Computed values

| Compound | Symmetry | Functional | Result |
|---|---|---|---|
| monoclinic VGd2O5 | P21/c, monoclinic | r²SCAN+U | site magnetic moment (max.) 6.85 μ_B; saturation magnetisation μ_0M_s 0.00 T; magnetic energy difference ΔE = E_other − EFM (lowest-energy other order) -3 meV per magnetic atom |
| Y2Ti2O7 | C2/m | AFQMC on cohesion (with the RPA's size correction) | auxiliary-field QMC cohesive energy E_coh 6.95 eV atom⁻¹; correlation share of E_coh 34 % |